First-principles data

compound; symmetry; method; DOS within ~0.2 eV of E_F [states/eV per atom]; spin polarisation in the vicinity of the Fermi level [%]; maximum site-projected spin moment [μ_B]
Ba2SrRuSe6; R-3; SCAN+rVV10; 0.517; -13.94; 1.578
WVS3Te; P3m1; GGA-PBEsol; 0.390; -52.50; 0.810